cubic Ca3CoO in Pm-3m, #221 | PET-OMat-S (machine-learned potential) (remark: without LO-TO splitting) | highest-frequency Γ mode without LO–TO splitting 279 cm-1
CdNi2Al in P4/mmm | SevenNet-l3i5 (machine-learned potential) (remark: without LO-TO splitting) | highest-frequency Γ mode without LO–TO splitting 290 cm-1
tetragonal SrZnTi2N4 in P4mm, #99 | DFT (PBEsol) (remark: without LO-TO splitting) | highest-frequency Γ mode without LO–TO splitting 843 cm-1
Nb5Pd2 in I4/mmm | DFT (PBEsol) (remark: without LO-TO splitting) | highest-frequency Γ mode without LO–TO splitting 243 cm-1
TiNb3CN3 in P3m1 | PET-OMAD-S (machine-learned potential) (remark: without LO-TO splitting) | highest-frequency Γ mode without LO–TO splitting 693 cm-1
UZn2P2O10 in C2/m | DFT (PBEsol) (remark: without LO-TO splitting) | highest-frequency Γ mode without LO–TO splitting 1074 cm-1
hcp Cu in P63/mmc | MACE-MPA-0 (machine-learned potential) (remark: without LO-TO splitting) | highest-frequency Γ mode without LO–TO splitting 236 cm-1
monoclinic RhCuAl4 in C2/m, #12 | PET-OMat-S (machine-learned potential) (remark: without LO-TO splitting) | highest-frequency Γ mode without LO–TO splitting 390 cm-1
orthorhombic CoNi3 in Pmmn, #59 | EAM (force field) (remark: without LO-TO splitting) | highest-frequency Γ mode without LO–TO splitting 312 cm-1
cubic LiTaPtZn in F-43m, #216 | PET-OMat-S (machine-learned potential) (remark: without LO-TO splitting) | highest-frequency Γ mode without LO–TO splitting 406 cm-1
rhombohedral Fe2Co2In in R-3m, #166 | DFT-LDA (remark: without LO-TO splitting) | highest-frequency Γ mode without LO–TO splitting 271 cm-1
cubic PbSrAsSbO6 in F-43m, #216 | DFT (PBEsol) (remark: without LO-TO splitting) | highest-frequency Γ mode without LO–TO splitting 571 cm-1